According to r2SCAN, Sc9Al (Amm2) has a shear elastic modulus of 33 GPa and a Young's modulus E of 83 GPa.
According to r2SCAN+rVV10, Ir7As5Te2Se9 (100) (P1) (remark: may be polar) has a specific surface energy of 1.3 J m⁻².
According to r2SCAN+rVV10, Ag2BeSiTe4 (I-4) has a D_calc of 5.74 g/cm³, a decomposition energy (negative if stable) of 4 meV/atom and an atomisation energy per atom of 3.31 eV atom⁻¹.
According to r2SCAN, Hf4Nb6InSn4C8 (P2/m) has a D_calc of 8.98 g/cm³, a decomposition energy (negative if stable) of 47 meV/atom, an atomisation energy per atom of 6.74 eV atom⁻¹ and a N(EF) of 0.27 per eV per atom.
According to r2SCAN+rVV10, RbTlAt4 (I4mm) has a volume per atom of 48 Å³/atom.
According to r2SCAN, Ac2TiO5 (Pnma) has a formation enthalpy of -3.6 eV atom⁻¹.
According to r2SCAN+rVV10, BaAl2Se4 (I-4) has a shear elastic modulus of 16 GPa and a Young's modulus E of 42 GPa.
According to r2SCAN+rVV10, Ba2XeO6 (P-3m1) has a magnetic moment of 0.0 μB/atom.
According to r2SCAN, Pt3AgSn6 (P-3m1) has a volume per atom of 23 Å³/atom.
According to HSEsol, Mg31PoTe24S8 (Cm) has a computed band-gap energy of 1.7 eV.
According to r2SCAN+rVV10, CsMgI3 (P63/mmc) has a magnetic moment of 0.0 μB/atom.
At the r2SCAN level, the (51-2) surface of CuCdGaS3 (Cm) shows a specific surface energy of 0.5 J m⁻².
According to HSE06, CaScAl3O7 (P21) has a Nv*K* (electrons, HSE06) of 1, a HSE06 electron effective mass along the lightest direction of 0.48 m_0, a HSE06 electron effective mass along the heaviest direction of 0.57 m_0, a minimum same-k energy spacing from the lowest conduction band to the next near the conduction band minimum in HSE06 of 0.68 eV, an assured electron complexity factor (HSE06) of 1 and an assured electron density-of-states effective mass (HSE06) of 0.50 m_0.
According to r2SCAN, Ba2IrPdB2N2 (P-4m2) has a D_calc of 8.04 g/cm³, a decomposition energy (negative if stable) of 133 meV/atom, an atomisation energy per atom of 5.47 eV atom⁻¹ and a N(EF) of 0.11 per eV per atom.
According to r2SCAN, LiCuGa2S4 (I-4) has a volume per atom of 19 Å³/atom.
According to r2SCAN, the neutral tantalum vacancy in Ta33Ni7Si8 (I422) (at the Ta-rich extreme) has a ΔEf of 0.4 eV.
At the r2SCAN level, KNiIn4 (010) (Cmcm) (without spin polarization) shows a specific surface energy of 0.5 J m⁻².
According to the study of a defect (r2SCAN+rVV10, against HSE06's band edges), interstitial H in NaMgB13C (Ima2) has a ΔEf of the defect at midgap under optimal growth conditions for its formation of 1.04 eV and a formation energy of interstitial H⁺ with the Fermi level at the valence band maximum of -0.31 eV.
According to r2SCAN, PrNiAs2 (P21/m) (remark: 4f moments left out) has a magnetic moment of 0.0 μB/atom.
According to HSE06 (on a learned potential's structures, which DFT didn't relax again where its forces were small, with any size correction from that potential's own relaxations, and in HSE06's lattice), polar orthorhombic hafnium oxide (Pca21) (ion: O, by: vacancy, directions: 3) (remark: here with no correction for the supercell's size) has a HSE06 migration energy for three-dimensional vacancy-mediated O diffusion of 0.93 eV.
According to r2SCAN, rhodium sulfate (Rh2(SO4)3) (R-3) has a volume per atom of 12 Å³/atom.
According to r2SCAN, CsAlAs2SeS4 (11-1) (P1) has a specific surface energy of 0.3 J m⁻².
At the r2SCAN level, the (10-11) surface of Ni2Si3P3 (R-3) (no spin) shows a specific surface energy of 1.3 J m⁻².
At the r2SCAN level, a neutral Cu vacancy in La7Cu6RhO21 (R-3) shows a change in total cell magnetization due to one vacancy of 1 Bohr magnetons.